{"compound": "diamond cubic Si", "space_group": "Fd-3m", "system": "C on Si's site next to a vacancy of Si, in its lowest form at each charge", "method": "hybrid DFT (HSE06)", "remark": "the spin is unsure; it may have changed its form; a charge isn't stable at this strain", "ε(+1/0) − E_VBM at -2% (001) biaxial strain, lowest-energy orientation [eV]": -0.016}